First-principles data

Within HSEsol, a neutral vacancy on the Te sublattice (site 3 of 3) in Cd₅HgSe₃Te₃ (space group P3m1) (36-atom cell) is found to have a computed widest band gap in the vicinity of the Fermi level of 0.694 eV and a computed energy separation between the highest filled and lowest empty states of 0.694 eV. Nb substituting for Hf in Hf2Ge (space group I4/mcm) (1 in 16) was studied in hybrid DFT (HSE06), where its mean density of states in a window of roughly ±0.4 eV centred on EF equals 0.287 states/eV per atom. Hf2ScNb5C8 (space group Cmmm) (far pair) was studied in PET-MAD-S 1.6 (machine-learned potential), where its E(pair) − E(isolated defects) equals 0.138 eV. A (112̄0) slab of Cl₆MnSnTl₂ (space group R3̄) (7.4 Å film) was studied in HSE12 (remark: not the ground state), where its E_vac − E_VBM equals 7.55 eV. Within DFT (r2SCAN), BiCsGaH (space group P3m1) is found to have an elastic stiffness coefficient c44 of 13.51 GPa, a Voigt-Reuss-Hill Poisson ratio ν_VRH of 0.254, a polycrystalline longitudinal sound velocity of 2.709 km s⁻¹, a polycrystalline transverse sound velocity of 1.555 km s⁻¹ and a Debye temperature from elastic wave velocities of 165.4 K. BaMo3Se3 (space group P63/m) was studied in DFT (r2SCAN), where its atomic volume equals 22.7 Å³ per atom. A (110) slab of CrIrSiV (space group F4̄3m) (4.1 Å film) was studied in DFT (PBEsol) (remark: doubtful), where its mean density of states in a window of roughly ±0.2 eV centred on EF equals 0.780 states/eV per atom, its degree of spin polarisation around EF equals -29.34 % and its maximum site-projected spin moment equals 2.094 μ_B. Within hybrid DFT (HSE06), Nb₂PtSi₂ (space group P4/mbm) is found to have a mean density of states in a window of roughly ±0.4 eV centred on EF of 0.435 states/eV per atom. Within hybrid DFT (HSE06), a (100) slab of CsH₄KPd (space group I4̄m2) (9.1 Å film) is found to have a computed band-gap energy of 3.74 eV. Within SOGGA, Ba₄LaMg₅ (space group P4/mmm) (remark: doubtful: it includes the strain energy of another functional's geometry) is found to have a heat of formation of -0.04 eV per atom. Within r2SCAN+rVV10, a two-dimensional (2D) nanosheet of ordered Zr₀.₇₅Ti₀.₂₅S₂ (space group R3̄m) (1 layer) is found to have an E_vac − E_CBM of 5.63 eV. Within SG4, a slab model of the (0001) surface of Ir₃Rh (about 11 Å thick, with Zn for the outermost Ir) (remark: doubtful) is found to have a mean density of states in a window of roughly ±0.2 eV centred on EF of 0.931 states/eV per atom. Within DFT (PBEsol), a neutral vacancy on the Sb sublattice (site 4 of 4) in ordered GaAs₀.₅Sb₀.₅ (space group P1) (48-atom cell) is found to have a computed energy separation between the highest filled and lowest empty states of 0.000 eV. Within DFT (r2SCAN), a (100) slab of Nb₃Si₂ (space group P4/mbm) (13.4 Å film) is found to have a workfunction of 4.26 eV. Within DFT (PBEsol), vanadium on the W site in monoclinic double perovskite CoO₆Sr₂W (1 in 4) is found to have a mean density of states in a window of roughly ±0.4 eV centred on EF of 0.364 states/eV per atom, a degree of spin polarisation around EF of -72.11 %, a total spin magnetic moment of the cell of 12.95 μ_B and a maximum site-projected spin moment of 2.668 μ_B. Within DFT (PBEsol), Pt9CuZn2 (space group P4/mmm) is found to have a heat of formation of -0.25 eV per atom.